Calculated properties

When Hf at the Y position (HfY) in Y₂CuSe in R3̄m (sublattice concentration 1/14) is calculated with HSE12, the D(E) averaged from about 0.4 eV below to about 0.4 eV above EF is 0.480 states/eV per atom.
We ran r2SCAN meta-GGA on a (112̄0)-oriented Mg₂PbS₃ surface in P3̄m1 (7.6-Å-thick slab) and found that its electron affinity is 3.10 eV.
We ran HISS on a (101̄0)-oriented MgY₂Rh₃ surface in P3̄m1 (12.1-Å-thick slab) and found that its calculated E_gap is 0.00 eV.
We ran HSE06 hybrid DFT on La2YLuO6 in R3 and found that its calculated E_gap is 5.50 eV.
We ran DFT (PBEsol) on Zn at the Mg position (ZnMg) (next to 2 Ag, 8 Mg and 2 Y) in Mg₄YAg in Pmma (sublattice concentration 1/16) and found that its D(E) averaged from about 0.4 eV below to about 0.4 eV above EF is 0.492 states/eV per atom.
We ran r2SCAN+SOC on Mg₄Au₂In in R3̄m and found that its calculated E_gap is 0.00 eV.
When a (101)-oriented palladium(II) selenide surface in P4₂/mmc (12.7-Å-thick slab) is calculated with DFT (PBEsol), the work function φ is 5.23 eV.
When a (112̄0)-oriented Hf₂GaC surface in R3̄m (8.1-Å-thick slab) is calculated with DFT (PBEsol), the work function φ is 3.38 eV.
We ran DFT (PBEsol) on V2CSn MAX phase in P63/mmc and found that its second-order elastic constant C33 is 270.3 GPa, its second-order elastic constant C44 is 97.22 GPa, its Poisson's ratio (Hill) is 0.267, its polycrystalline longitudinal elastic wave velocity vl is 5.824 km/s, its vt (polycrystal) is 3.283 km/s and its Debye temperature (elastic) is 460.7 K.
We ran HSE06 hybrid DFT on Ca₂Zn₁₁CuGe₄ in I4/mmm and found that its average volume per atom is 17.3 Å^3/atom.
We ran HSE06 hybrid DFT on TiTa₅C₃ in R3 and found that its D(E) averaged from about 0.4 eV below to about 0.4 eV above EF is 0.295 states/eV per atom.
We ran rev-vdW-DF2 on a (100)-oriented barium thioaluminate surface in P4/nbm (3.8-Å-thick slab) and found that its electron affinity is 3.23 eV.
When GaAlAsSb in Pmc21 is calculated with DFT (PBEsol), the average volume per atom is 25.8 Å^3/atom.
When a (010)-oriented La₅YAs₆ surface in C2/m (12.8-Å-thick slab) is calculated with r2SCAN meta-GGA, the electron affinity is 3.24 eV.
When a (010)-oriented ordered In₀.₂₅Al₀.₇₅Sb surface in Cm (8.9-Å-thick slab) is calculated with r2SCAN meta-GGA, the specific surface energy is 0.57 J/m^2.
We ran MACE-MPA-0 (machine-learned potential) on Li₁₂Ta₃BiO₁₆ in R3m and found that its compression modulus is 95 GPa.
When the (100) surface of In2GaP2As in I-4m2 (6.1 Å film) is calculated with HSEsol, the calculated E_gap is 0.81 eV.
When a (001)-oriented V₃Mo surface in Cmcm (6.4-Å-thick slab) is calculated with DFT-LDA (remark: doubtful: it includes the strain energy of another functional's geometry), the specific surface energy is 3.06 J/m^2.
We ran TASK on the (010) surface of LiSeAsS in Cm (7.9 Å film) and found that its calculated direct gap Eg,dir is 1.165 eV.
When a neutral V-on-Ta antisite (site 2 of 2) in Ta2NbV3N6 in P-6 (36-atom cell, from the pure elements) is calculated with PET-MAD-S 1.6 (machine-learned potential), the formation energy E_f is 0.83 eV.
We ran optB86b-vdW on Mo at the Hf position (MoHf) (site 2 of 2) in Hf₂Zr₂WC₅ in R3m (sublattice concentration 1/6) (remark: doubtful: the cells may differ in a second way, such as a distortion that only some of them made, so their differences needn't come from the stated change) and found that its D(E) averaged from about 0.4 eV below to about 0.4 eV above EF is 0.265 states/eV per atom.
We ran DFT-LDA on a neutral Zn interstitial in Ba3Mg2Zn in P4/mmm (24-atom cell, from the pure elements) (remark: doubtful: it includes the strain energy of another functional's geometry) and found that its formation energy E_f is 0.76 eV.
We ran PBEsol+SOC on Br at the O position (BrO) (site 3 of 3) in beta-lithium phosphate in Pmn2₁ (sublattice concentration 1/16) and found that its total spin magnetic moment of the cell is 1 μ_B, its maximum local spin moment is 0.260 μ_B and its largest orbital moment magnitude on any atom is 0.005 μ_B.
When a (001)-oriented Ti₂Ni surface in I4/mmm (14.4-Å-thick slab) is calculated with DFT-LDA, the D(E) averaged from about 0.2 eV below to about 0.2 eV above EF is 1.692 states/eV per atom and the maximum local spin moment is 0.000 μ_B.
We ran BLYP on S at the Se position (SSe) (3-fold site) in Pt₄CuSe₈ in R3̄m (sublattice concentration 1/16) (remark: doubtful: it includes the strain energy of another functional's geometry) and found that its substitution energy E_sub is -0.03 eV.
When Pd2Ge3 in Pnma is calculated with rev-vdW-DF2, the D(E) averaged from about 0.4 eV below to about 0.4 eV above EF is 0.260 states/eV per atom.
When MgCd₂Zn₄O₇ in Cm is calculated with HSE06 hybrid DFT, the calculated largest gap near EF is 2.255 eV and the calculated occupied-unoccupied gap is 2.255 eV.
We ran r2SCAN meta-GGA on Rb₂TlAs in Amm2 and found that its compression modulus is 16 GPa.
When Sn at the Ir position (SnIr) in Ca₅Ir₃O₁₂ in P6̄2m (sublattice concentration 1/6) is calculated with HSEsol, the D(E) averaged from about 0.4 eV below to about 0.4 eV above EF is 0.206 states/eV per atom.
When As substituting for C (site 5 of 8) in Zr3Si5C8 in P3m1 (1 in 24) is calculated with r2SCAN+D3(BJ), the total spin magnetic moment of the cell is 1 μ_B and the maximum local spin moment is 0.144 μ_B.
When ordered In₀.₂₅Al₀.₇₅As in Pmm2 is calculated with PET-OMat-S (machine-learned potential), the Debye temperature (elastic) is 331.7 K.
We ran DFT (PBEsol) on the (110) surface of NbCoGe in F-43m (6.0 Å film) and found that its work function φ is 4.35 eV.